DFT results

tetragonal Ti2FeC (I4mm, tetragonal), wavelength: 450, thickness: 10 | DFT-PBE | reflectance (450 nm): 57 % | quasi-static Q_LSPR (−ε1/ε2) at 450 nm: 0.09 | lightness index L*: 82 | a* value: 0.00 | b*: 2 | chroma in the L*a*b* color space: 2